DFT results

formula; symmetry; theory; remark; result
Pt2IrCo2; R-3m; DFT-r2SCAN; -; "largest atomic moment 2.08 μB; magnetisation 0.00 T; size of the spin polarisation at Fermi level 0.00 %; lead of parallel spins over the best other order -18 meV per magnetic atom"
Ag8Pt42Ni21Mg; P3m1; DFT-r2SCAN; -; "largest atomic moment 1.17 μB; magnetisation 0.07 T; size of the spin polarisation at Fermi level 15 %; lead of parallel spins over the best other order -24 meV per magnetic atom"
PbCu7W8O32; P1; r²SCAN+U; -; "largest atomic moment 0.74 μB; magnetisation 0.02 T; lead of parallel spins over the best other order -7 meV per magnetic atom"
MnTiO4; P4/m; r²SCAN+U; -; "largest atomic moment 2.64 μB; magnetisation 0.00 T; lead of parallel spins over the best other order -10 meV per magnetic atom"
Co5Mo6Si2; C2/m; DFT-r2SCAN; -; "largest atomic moment 1.08 μB; magnetisation 0.00 T; size of the spin polarisation at Fermi level 0.00 %; lead of parallel spins over the best other order -5 meV per magnetic atom"
TcBa4O6; P4/mmm; DFT-r2SCAN; -; "largest atomic moment 1.48 μB; magnetisation 0.00 T; lead of parallel spins over the best other order -367 meV per magnetic atom"
Sc3O; P-3m1; DFT-r2SCAN; the magnetic order is undecided; "largest atomic moment 0.46 μB; magnetisation 0.27 T; size of the spin polarisation at Fermi level 11 %; lead of parallel spins over the best other order 0.0 meV per magnetic atom"
Ca46Sc3Al17; P1; DFT-r2SCAN; -; "largest atomic moment 0.94 μB; lead of parallel spins over the best other order -10.3 meV per magnetic atom"
KMg3In5Te12; P1; r²SCAN+rVV10; -; "largest atomic moment 0.22 μB; magnetisation 0.00 T; lead of parallel spins over the best other order -19.7 meV per magnetic atom"
VNiLiO4; P4122; DFT-r2SCAN; -; "largest atomic moment 1.60 μB; magnetisation 0.00 T; lead of parallel spins over the best other order -1 meV per magnetic atom"
WCrFeO6; P42nm; r²SCAN+U; -; "largest atomic moment 3.97 μB; magnetisation 0.25 T; lead of parallel spins over the best other order -73 meV per magnetic atom"
Pa4NdO10; R-3m; DFT-r2SCAN; "4f moments left out; the magnetic order is undecided"; "largest atomic moment 0.70 μB; magnetisation 0.17 T; size of the spin polarisation at Fermi level 98 %; lead of parallel spins over the best other order 0.0 meV per magnetic atom"
Ti7F27; P1; r²SCAN+U+rVV10; the magnetic order is undecided; largest atomic moment 0.60 μB
Zn6I2O14; P-1; DFT-r2SCAN; the magnetic order is undecided; "largest atomic moment 0.23 μB; magnetisation 0.02 T; size of the spin polarisation at Fermi level 69 %; lead of parallel spins over the best other order 0.2 meV per magnetic atom"
FeZn2Li3O6; C2/m; r²SCAN+U; -; "largest atomic moment 2.82 μB; magnetisation 0.00 T; lead of parallel spins over the best other order -3 meV per magnetic atom"
Ca4Y2InO4; I4/mmm; DFT-r2SCAN; -; "largest atomic moment 0.25 μB; magnetisation 0.00 T; size of the spin polarisation at Fermi level 0.00 %; lead of parallel spins over the best other order -38 meV per magnetic atom"